[DFT (PBEsol)] rutile-type zirconia(100) surface, 4.9 Å thick film: surface energy = 1.21 J/m2 [measured: ZrO2 (monoclinic, P21/c): mean surface energy = 1.9 J/m² (surface enthalpy, derived from calorimetric data)]
[DFT (PBEsol)] Be3Zn3S4Se2 (Cm), (010) surface, 5.6 Å film (remark: doubtful: it includes the strain energy of another functional's geometry): surface energy = 0.71 J/m2